Within SevenNet-l3i5+D3(BJ) (machine-learned potential), ordered In0.75Al0.25Sb (space group No. 8) is found to have a heat of formation of -0.05 eV/atom.
Within DFT-PBE, LaAlH6 (space group No. 166) (remark: doubtful: it includes the strain energy of another functional's geometry) is found to have a heat of formation of -0.40 eV/atom.